Computed values

HSE06 predicts that WMo3 (space group P4/nmm) (remark: doubtful) has a DOS near EF (about ±0.2 eV) of 0.385 states/eV per atom. optB86b-vdW gives Ni2Ga2Al (space group P-3m1) ((0001) biaxial strain, ε = +0.5%) a DOS near EF (about ±0.2 eV) of 0.277 states/eV per atom, a strain energy Es of 0.532 meV per atom and a mean in-plane stress (negative in compression) of 1.460 GPa. r²SCAN+SOC predicts that WIr (space group Cmmm) (in the VIr lattice) has a DOS near EF (about ±0.2 eV) of 0.704 states/eV per atom and a mean carrier speed at the Fermi energy of 3.871 10⁵ m/s. vdW-DF-cx gives Hf2TaSe4Te2 (space group P3m1) (-1% uniaxial strain along [1-100]) a DOS near EF (about ±0.2 eV) of 0.380 states/eV per atom. MS2 gives RbLiHgF6 (space group P312) a DOS near EF (about ±0.2 eV) of 1.099 states/eV per atom. LDA gives Ca3Ag2Ga (space group P4/mmm) a DOS near EF (about ±0.2 eV) of 0.590 states/eV per atom. LDA predicts that Mg2ScGe (space group P4/mmm) has a DOS near EF (about ±0.2 eV) of 0.343 states/eV per atom and a mean carrier speed at the Fermi energy of 6.709 10⁵ m/s. HSE06 gives HfAu4Zn (space group Cmmm) a DOS near EF (about ±0.2 eV) of 0.268 states/eV per atom. r²SCAN+SOC gives CrAl3 (space group I4/mmm) (remark: not the ground state) a DOS near EF (about ±0.2 eV) of 0.426 states/eV per atom, a maximum local spin moment of 2.493 μ_B and a maximum absolute m_orb over all atomic sites of 0.006 μ_B. HSEsol gives Ni2PdSn (space group P63/mmc) a DOS near EF (about ±0.2 eV) of 0.390 states/eV per atom. WC predicts that TaMo4CN4 (space group P3m1) has a DOS near EF (about ±0.2 eV) of 0.394 states/eV per atom. MS-B86bl predicts that HfZrS2Se2 (space group C2/m) (on the lattice of HfVS2Se2) has a DOS near EF (about ±0.2 eV) of 0.057 states/eV per atom.